DFT results

According to r2SCAN, HfZrO$_4$ in Cmmm has an energy above competing phases of 52 meV/atom. According to r2SCAN+rVV10, Cs12Ag6BiTa5Te24 in F222 has an energy above competing phases of 29 meV/atom. According to r2SCAN, FePd in C2/m has an energy above competing phases of 45 meV/atom, a cohesive energy of 4.46 eV/atom and a states at Fermi level of 0.66 per eV per atom. According to r2SCAN, Bi2Hf31Ti11O88 in P1 has an energy above competing phases of 41 meV/atom. According to r2SCAN+rVV10, BiCu2SbS4 in Pmn21 has an energy above competing phases of 20 meV/atom. According to r2SCAN+rVV10, Rb$_4$Zr$_5$O$_{12}$ in R$\bar{3}$ has an energy above competing phases of 54 meV/atom. At the r2SCAN+rVV10 level, NH4Cd2F5 in P21/m shows an energy above competing phases of 25 meV/atom. According to r2SCAN, Ba$_3$V$_6$O$_{17}$(O$_2$) in P1 has an energy above competing phases of 46 meV/atom and a cohesive energy of 5.84 eV/atom. At the r2SCAN level, V$_2$Ag$_6$C in R$\bar{3}$m shows an energy above competing phases of 69 meV/atom, a cohesive energy of 3.91 eV/atom and a states at Fermi level of 0.42 per eV per atom. According to r2SCAN, Pd$_5$Tl$_3$ in Pmma has an energy above competing phases of 19 meV/atom and a states at Fermi level of 0.33 per eV per atom. According to r2SCAN, CuVMoTeO$_8$ in P$\bar{1}$ has an energy above competing phases of 36 meV/atom. At the r2SCAN level, Ba$_2$TiO$_4$ in Pnma shows an energy above competing phases of 15 meV/atom. According to r2SCAN+rVV10, Mg$_2$In$_{12}$Sn$_{10}$PTe$_{23}$ in Imm2 has an energy above competing phases of 58 meV/atom and a states at Fermi level of 0.36 per eV per atom. According to r2SCAN, Pt$_2$In$_3$ in P$\bar{3}$m1 (remark: with spin-orbit coupling) has an energy above competing phases of 52 meV/atom. At the r2SCAN+U level, La10Zn6O21 in Fmm2 shows an energy above competing phases of 80 meV/atom. According to r2SCAN, Rb$_2$GeBr$_4$ in Pnma has an energy above competing phases of 16 meV/atom. According to r2SCAN+rVV10, CsRb$_3$MgBr$_6$ in R$\bar{3}$c has an energy above competing phases of 21 meV/atom. At the r2SCAN level, TlBiS$_2$ in P6$_3$/mmc shows an energy above competing phases of -18 meV/atom. According to r2SCAN, PrIr4Hg2B2 in P-31m has an energy above competing phases of 38 meV/atom and a states at Fermi level of 0.38 per eV per atom. According to r2SCAN+rVV10, PbAu$_7$TcSb$_7$F$_{48}$ in P$\bar{1}$ (remark: with spin-orbit coupling) has an energy above competing phases of 87 meV/atom. At the r2SCAN level, Mg$_3$BeGa$_5$ in P321 shows an energy above competing phases of 47 meV/atom and a states at Fermi level of 0.18 per eV per atom. At the r2SCAN level, Lu$_3$Zr$_3$Ni$_2$ in Amm2 shows an energy above competing phases of 79 meV/atom. According to r2SCAN+rVV10, CsKIn$_2$F$_6$ in Pc has an energy above competing phases of 54 meV/atom. According to r2SCAN, Pt$_2$RhSi in Cmcm (remark: with spin-orbit coupling) has an energy above competing phases of 53 meV/atom. According to r2SCAN+U, Fe2RhBO6 in P212121 has an energy above competing phases of 15 meV/atom. According to r2SCAN+rVV10, Na2BaPb2TeSe3 in R3m (remark: with spin-orbit coupling) has an energy above competing phases of 53 meV/atom. At the r2SCAN+rVV10 level, Mg$_3$Al$_4$As$_6$S$_8$Br$_2$ in P$\bar{3}$m1 shows an energy above competing phases of 34 meV/atom. At the r2SCAN level, Sn$_3$O$_4$ in P4$_2$/mbc (remark: with spin-orbit coupling) shows an energy above competing phases of 42 meV/atom. According to r2SCAN, GeSi$_{38}$BC$_{39}$As in P1 has an energy above competing phases of 42 meV/atom. According to r2SCAN, KBa$_7$Sr$_7$Gd(O$_2$)$_{16}$ in P1 has an energy above competing phases of 43 meV/atom. At the r2SCAN+rVV10 level, HgZn$_{38}$PtTe$_{40}$ in Pm shows an energy above competing phases of 27 meV/atom and a states at Fermi level of 0.08 per eV per atom. At the r2SCAN+rVV10 level, Ge$_{34}$Sb$_5$ in P$\bar{1}$ shows an energy above competing phases of 61 meV/atom.